Simulation summary

Na6CrF12 (P-1) by DFT-r2SCAN (remark: the magnetic order is undecided) => largest atomic moment 1.03 μB, magnetisation 0.00 T
RbCrV2O7 (P2/c) by Boltzmann equation in r²SCAN+U (remark: without scattering by spins) => ratio of the best direction's lattice thermal conductivity to the worst's at 300 K by the Boltzmann equation in r2SCAN+U 4.01, lattice thermal conductivity in its worst direction at 300 K by the Boltzmann equation in r2SCAN+U 1.40 W/(m K), mean lattice thermal conductivity in r2SCAN+U at 300 K 3.90 W/(m K)
Y4InTe3 (010) (Cmmm) by r²SCAN+rVV10 => surface energy 0.72 J/m²
MgZn2BeO4 (I-42m) by r²SCAN, quasi-harmonic to first order => mean linear thermal expansion at 300 K by r2SCAN 5.0 10⁻⁶/K, mean linear thermal expansion from 300 to 1000 K by r2SCAN 7.2 10⁻⁶/K, mean Grüneisen parameter at 300 K by r2SCAN 0.81, thermal pressure coefficient at 300 K by r2SCAN 2.31 MPa/K